Calculated properties

| compound | symmetry | functional | largest Stoner factor |
|---|---|---|---|
| tetragonal CaCo$_{2}$B$_{2}$ (calcium cobalt boride) | I4/mmm | linear response in LDA | 0.61 |